r2SCAN gives Rh5Pt4 (I4/mmm, #139) an electronic density of states near the Fermi level (within about 0.2 eV) of 1.685 states/eV per atom.
AM05 gives Lu2GeO2 (I4/mmm, #139) an electronic density of states near the Fermi level (within about 0.2 eV) of 0.349 states/eV per atom.
HSE06 predicts that La4PdPS2 (P2/m, #10) has an electronic density of states near the Fermi level (within about 0.2 eV) of 0.402 states/eV per atom.
r2SCAN gives Co2CuAl3 (P4/mmm, #123) (-0.75% equibiaxial strain in (100)) an electronic density of states near the Fermi level (within about 0.2 eV) of 0.376 states/eV per atom, a strain energy of 1.224 meV per atom and a half-trace of the in-plane stress tensor (compression negative) of -2.238 GPa.